Calculated properties

| crystal | space group | functional | formation energy per atom [eV/atom] |
|---|---|---|---|
| Cs5TcO4F2 | Amm2, No. 38 | r2SCAN+rVV10 | -2.13 |
| RbTl3F6 | P21/c | r²SCAN | -2.20 |
| CeScSi | I4/mmm, No. 139 | r²SCAN | -0.65 |
| Zr2Cu2Zn15 | R-3m | r²SCAN | -0.19 |
| Ti2CrNi | Fm-3m | r²SCAN | -0.11 |
| Zr4CN | Imma, No. 74 | r²SCAN | -1.03 |
| Mg30AlVO32 | P4/mmm | r2SCAN+U | -2.97 |
| TlTiV4S8 | C2/m | r²SCAN | -1.25 |
| ZnMn3N2 | P6_3/mmc, No. 194 | r²SCAN | -0.45 |
| Ba3Zn2Al2 | Pbcm, No. 57 | r²SCAN | -0.17 |
| Er2CuB4O10 | P2_1/c, No. 14 | r2SCAN+U | -2.96 |
| CaPd2Ga | P63/mmc | r²SCAN | -0.76 |
| Tb2Ru2O7 | Fd-3m | r²SCAN | -2.46 |
| Mg4NiAu2 | R-3m, No. 166 | r²SCAN | -0.42 |
| MgVSi2O6 | C2/c | r2SCAN+U | -2.94 |
| Mg4Zn2Ga | R-3m, No. 166 | r²SCAN | -0.03 |
| Ba3Ir4In4 | I-43m, No. 217 | r²SCAN | -0.43 |
| LaIrGaN | P4/nmm, No. 129 | r²SCAN | -0.97 |
| ZrCuAgZn | F-43m, No. 216 | r²SCAN | -0.15 |
| TiFeGe | Pnma, No. 62 | r²SCAN | -0.51 |
| Cu2FeBr4 | I-42m, No. 121 | r2SCAN+U+rVV10 | -0.47 |
| BaPb5Te6 | C2/m, No. 12 | r2SCAN+rVV10 | -0.74 |
| NiCuH | P4/mmm | r²SCAN | 0.00 |
| C5H5Cl2N3 | Iba2 | r2SCAN+rVV10 | -0.17 |